Relaxed structures from a DFT study of the gas-phase abstraction WOF4 + GeH3 → WOF3 + GeH3F

They can include metastable forms and fragments. Learned potentials proposed many of the starting structures.

The products' complex (4 F, 1 Ge, 3 H, 1 O and 1 W atoms, doublet), relaxed in ωB97X-D3(BJ):
10
pbc="F F F"
W -0.984 -0.937 -0.781
F 0.924 -0.83 -0.965
F -2.223 0.223 -1.615
F -1.094 -2.128 -2.236
F -0.517 0.85 0.336
O -1.531 -1.847 0.518
Ge 1.142 1.113 1.068
H 0.793 2.202 2.081
H 2.003 1.588 -0.091
H 1.487 -0.233 1.686

The reactants' complex (4 F, 1 Ge, 3 H, 1 O and 1 W atoms, doublet), relaxed in ωB97X-D3(BJ):
10
pbc="F F F"
W 0.306 -0.173 1.328
F 2.004 -0.096 0.577
F -1.553 -0.132 1.28
F 0.199 -1.914 0.681
F 0.261 1.678 1.178
O 0.628 -0.403 2.952
Ge -0.39 0.225 -1.716
H -1.038 1.612 -1.79
H -1.358 -0.923 -2.021
H 0.94 0.125 -2.47
